| Compound | Symmetry | Case | Functional | Remark | Result |
|---|---|---|---|---|---|
| Ag2Pd3Y3 (10-11) surface | P6_3/mcm | 6.6 Å thick | DFT-PBEsol | - | workfunction 3.36 eV |
| VSr2N3 | C2/c | substitutional titanium on the vanadium site (Ti_V), 1 out of 4 | DFT-r2SCAN | - | cell spin magnetic moment 1 Bohr magnetons; largest local magnetic moment (spin contribution) 0.241 Bohr magnetons |
| Mo6Nb2C3N5 | P3m1 | - | optB88-vdW | - | average DOS within approximately ±0.4 eV of the Fermi level 0.340 states/eV per atom |
| Al7P3AsSb3 | R3m | substitutional sulfur on the phosphorus site (S_P) (site 2 of 3), 1 out of 9 | DFT-PBEsol | doubtful: it relaxed to a cell whose proportions differ from the given one's by over 8% | cell spin magnetic moment 0.345 Bohr magnetons; largest local magnetic moment (spin contribution) 0.011 Bohr magnetons |
| Fe4Mn (010) surface | Fmmm | 5.9 Å thick | MEAM (force field) | - | γ_surf 2.18 J/m2 |
| Hf2SrBa2O7 | I4/mmm | substitutional calcium on the barium site (Ca_Ba), 1 out of 4 | DFT-r2SCAN | - | substitutional energy 0.56 eV |
| RuCaP | - | thin (100)-oriented layer, around 12 Å in thickness, indices relative to the ordered structure's axes | DFT-HSE06 | - | workfunction 3.15 eV |
| VNbO5 | C2/m | substitutional tin on the niobium site (Sn_Nb), 1 out of 6 | DFT-PBEsol | - | cell spin magnetic moment 1 Bohr magnetons; largest local magnetic moment (spin contribution) 0.604 Bohr magnetons |
| NbTa4Ti2 (010) surface | P-1 | 18.3 Å thick | r2SCAN+D3(BJ)-ATM | - | calculated electronic band gap 0.00 eV |
| Ta2MoGa | P4/mmm | (110) surface, 7.0 Å film | DFT-r2SCAN | - | average DOS within approximately ±0.2 eV of the Fermi level 0.675 states/eV per atom |
| Bi2Sr3S4Te2 | R-3m | neutral sulfur monovacancy (V_S) (next to 6 Sr), 33-site supercell | optB88-vdW | - | calculated largest gap near E_F 0.874 eV; calculated gap between the highest occupied and lowest unoccupied levels 0.000 eV |
| Ga6Mg2Ba | Immm | substitutional indium on the gallium site (In_Ga) (3-fold site), 1 out of 24 | DFT-PBEsol | - | average DOS within approximately ±0.4 eV of the Fermi level 0.336 states/eV per atom |
| GaIn4B2As7 | Imm2 | neutral arsenic monovacancy (V_As) (next to 4 In), 28-atom cell, chemical potentials of the pure elements | DFT-r2SCAN | - | defect formation enthalpy ΔH_f 1.93 eV |
| CsCl-type FeSi | - | substitutional zinc on the silicon site (Zn_Si), 1 out of 16 | DFT-PBEsol | - | substitutional energy 0.89 eV |
| Au4PtSc5 (101) surface | P4/mmm | 9.9 Å thick | HSE03 | - | workfunction 3.63 eV |
| CuFrAs (010) surface | C2/m | 8.3 Å thick | DFT-PBEsol | - | E_vac − E_VBM 3.80 eV |
| Al6CuNiPt2 (11-20) surface | P3m1 | 4.1 Å thick | DFT-HSE06 | doubtful: it includes the strain energy of another functional's geometry | γ_surf 1.55 J/m2 |
| Zn2RuSc2 (101) surface | I4/mmm | 9.4 Å thick | DFT-HSE06 | - | calculated electronic band gap 0.00 eV |
| Mg2SiO4 | Cmc2_1 | substitutional cobalt on the magnesium site (Co_Mg) (6-fold site), 5% Co-doped | PBEsol+DMFT | - | maximum dynamically screened moment of a d shell in the paramagnetic state 2.857 Bohr magnetons; instantaneous d-shell moment (maximum over sites) 2.883 Bohr magnetons |
| Ru2PtAl3 | - | (101) film, about 11 Å thick ({310} on the underlying cubic axes), with Cu for the outermost Al | DFT-HSE06 | - | workfunction 4.36 eV |
| Ga2Mg6N (111) surface | Fm-3m | 19.8 Å thick | rev-vdW-DF2 | doubtful: it includes the strain energy of another functional's geometry | γ_surf 0.73 J/m2 |
| PbGe2F6 | C2/m | neutral native lead interstitial (Pb_i), 36-atom cell, chemical potentials of the pure elements | LAK | doubtful: it includes the strain energy of another functional's geometry | defect formation enthalpy ΔH_f 3.63 eV |
| NiRh2YB | P2/m | substitutional copper on the nickel site (Cu_Ni), 1 out of 6 | DFT-r2SCAN | doubtful: it includes the strain energy of another functional's geometry | substitutional energy 0.77 eV |
| Y2Sb (100) surface | P4/nmm | 11.0 Å thick | HISS+SOC | doubtful: it includes the strain energy of another functional's geometry | γ_surf 0.98 J/m2 |
| GeTe2 | I-42d | (110) surface, 6.2 Å film | BEEF-vdW | doubtful: it includes the strain energy of another functional's geometry | γ_surf 0.22 J/m2 |
| Pb3MgS3Se | P1 | - | DFT-PBEsol | - | calculated largest gap near E_F 0.614 eV; calculated gap between the highest occupied and lowest unoccupied levels 0.614 eV |
| Mn2SnF6 | P-31m | - | r2SCAN+rVV10 | doubtful | reciprocal of the direction-averaged inverse hole effective mass 2.649 m₀ |
| Pt3TeSe3S2 | Cm | - | HSE06+D3(BJ) | doubtful: it includes the strain energy of another functional's geometry | formation energy from the elements -0.44 eV atom⁻¹ |
| GaAgTe2 | R3m | neutral tellurium on the gallium site (Te_Ga), 28-site supercell | DFT-PBEsol | doubtful: the average over energy may be far from the value at the Fermi level itself, and can even change the other way | average DOS within approximately ±0.4 eV of the Fermi level 0.236 states/eV per atom |
| ordered Ga0.75Al0.25P | I2_12_12_1 | substitutional antimony on the phosphorus site (Sb_P) (next to 1 Al and 3 Ga), 1 out of 16 | DFT (LDA) | - | calculated largest gap near E_F 1.219 eV; calculated gap between the highest occupied and lowest unoccupied levels 1.219 eV |
| ordered In0.625Ga0.375Te0.25Se0.75 | Cm | - | HSE06+D3 | - | average spacing between neighboring layers 8.614 Å |
| CePd2In8 | C2/m | - | rVV10 | doubtful: it includes the strain energy of another functional's geometry | formation energy from the elements -0.23 eV atom⁻¹ |